{"formula": "N-decorated V_O near the interface between the (001) face of monoclinic HfO₂ and amorphous SiO₂", "case": "located in the monoclinic-phase HfO₂, 0.8 Å off interface #2", "xc": "TASK", "remark": "one site in one model; shallow levels aren't counted; the passivant doesn't stay bonded at the defect; includes a wider rearrangement of the stack; a more oxidized form may be more stable", "lowest-formation-energy charge state at the VBM of monoclinic HfO₂ [e]": 5, "q_stable (EF at CBM of m-HfO₂) [e]": -1}